Formula & Space group & System & Method & Result \\
\hline
rhombohedral RbSc$_4$Zr$_3$N$_8$ & #166 & - & r²SCAN & surface energy γ of the lowest-energy face in its most stable termination 0.44 J/m^2; work function Φ for the most stable facet and termination 2.29 eV \\
orthorhombic Fe$_5$AlB$_4$ & #47 & element: Al & r²SCAN & surface energy γ of the lowest-energy face in its most stable termination 2.35 J/m^2; work function Φ for the most stable facet and termination 4.91 eV; Al fraction of the lowest-energy surface in top view 13 % \\
monoclinic SrY$_{11}$Zn$_2$S$_{10}$ & #12 & - & r²SCAN & surface energy γ of the lowest-energy face in its most stable termination 1.04 J/m^2 \\
monoclinic RbKHf$_4$Sb$_4$ON & #10 & - & r²SCAN & surface energy γ of the lowest-energy face in its most stable termination 0.21 J/m^2; work function Φ for the most stable facet and termination 1.97 eV \\
hexagonal Hf$_3$NbC$_4$ & #194 & - & r²SCAN & surface energy γ of the lowest-energy face in its most stable termination 2.41 J/m^2; work function Φ for the most stable facet and termination 3.32 eV \\
orthorhombic Fe$_4$AlB$_4$ & #71 & element: Al & r²SCAN & surface energy γ of the lowest-energy face in its most stable termination 2.18 J/m^2; work function Φ for the most stable facet and termination 4.90 eV; Al fraction of the lowest-energy surface in top view 14 % \\
tetragonal Sc$_8$C$_5$F$_3$ & #115 & - & PBEsol & surface energy γ of the lowest-energy face in its most stable termination 1.04 J/m^2 \\
BaCuAl4Si2 & R-3m & - & r²SCAN & surface energy γ of the lowest-energy face in its most stable termination 0.90 J/m^2; work function Φ for the most stable facet and termination 1.71 eV \\
MAB phase Mn2AlB2 & Cmmm & element: Al & r²SCAN & surface energy γ of the lowest-energy face in its most stable termination 1.52 J/m^2; work function Φ for the most stable facet and termination 3.91 eV; Al fraction of the lowest-energy surface in top view 88 % \\
SmAu4Si2 & Cmmm, orthorhombic & - & r²SCAN & surface energy γ of the lowest-energy face in its most stable termination 0.94 J/m^2; work function Φ for the most stable facet and termination 4.38 eV; Si fraction of the lowest-energy surface in top view 24 % \\
Ti3SiB4 & P-6m2 & element: Si & r²SCAN & surface energy γ of the lowest-energy face in its most stable termination 2.65 J/m^2; work function Φ for the most stable facet and termination 5.06 eV; Si fraction of the lowest-energy surface in top view 91 % \\
orthorhombic BaYGaTaN$_3$ & #63 & - & r²SCAN & surface energy γ of the lowest-energy face in its most stable termination 0.44 J/m^2; work function Φ for the most stable facet and termination 1.27 eV \\
BaY2Sc29S32 & P4/mmm & - & r²SCAN & surface energy γ of the lowest-energy face in its most stable termination 0.58 J/m^2 \\
monoclinic Ra$_5$Sb$_4$Te$_3$ & #12 & - & r2SCAN+rVV10 & surface energy γ of the lowest-energy face in its most stable termination 0.35 J/m^2 \\
SrLa6Al2ThN6 & Amm2 & - & r²SCAN & surface energy γ of the lowest-energy face in its most stable termination 0.75 J/m^2; work function Φ for the most stable facet and termination 2.17 eV \\
rhombohedral Ba$_2$Mg$_4$Pt$_2$Cu$_7$ & #166 & - & r²SCAN & surface energy γ of the lowest-energy face in its most stable termination 0.15 J/m^2; work function Φ for the most stable facet and termination 1.83 eV \\